First-principles data

Crystal	Space group	Case	Theory	Calculated band-gap energy [eV]
MnNi2Cu	I4/mmm	(100) surface, 7.2 Å film	HSE	0.0
(001) Hf2Mo2C3 surface	C2/m	15.6 Å film	HSE	0.0
Fe3S	I-4	-	HSE	0.0
(100) AgCu surface	P4/nmm	8.5 Å film	HISS	0.0